Computed values

MoP₂ (Cmc2₁), selenium replacing molybdenum, 1 out of 12 by DFT (r2SCAN) -> unit-cell edge length a 3.211 angstrom, b-axis lattice constant 11.22 angstrom, c 5.025 angstrom, mean distance between the dopant and its 7 nearest neighbours 2.649 angstrom, volumetric strain based on volume per atom 2.236 %
IrV₉ (C2/m), (010)-oriented surface, thickness t = 8.4 Å by DFT (PBEsol) -> density of electronic states g(E) within roughly 0.2 eV on either side of the Fermi level 1.211 states/eV per atom
InAg₄ (I4/m) by DFT (PBEsol) -> density of electronic states g(E) within roughly 0.4 eV on either side of the Fermi level 0.278 states/eV per atom, Voigt–Reuss–Hill shear modulus 24.89 GPa, Young's modulus (Voigt–Reuss–Hill average) 69.29 GPa, C11 132.2 GPa, C12 86.82 GPa, C13 100.5 GPa
Na₃BrI₂ (I4/mmm), (110)-oriented surface, thickness t = 6.3 Å by DFT (r2SCAN) -> CBM depth below vacuum 1.73 eV
Al₃CuMg₃Ge₂ (P31m) by DFT (PBEsol) -> density of electronic states g(E) within roughly 0.4 eV on either side of the Fermi level 0.279 states/eV per atom
ordered Ga₀.₇Al₀.₃ (P-1), tin replacing gallium (site 4 of 4), 1 out of 28 by DFT (PBEsol) (remark: doubtful: the cells may differ in a second way, such as a distortion that only some of them made, so their differences needn't come from the stated change) -> energy of substitution 0.17 eV
Al₅CuCo₂Ru₂ (P4/mmm), (101)-oriented surface, thickness t = 11.6 Å by HISS -> E_vac − EF 3.91 eV
Ga₃RuZr₂ (P6₃/mmc), (10-10)-oriented surface, thickness t = 4.5 Å by DFT (r2SCAN) -> surface energy per unit area 1.63 J/m²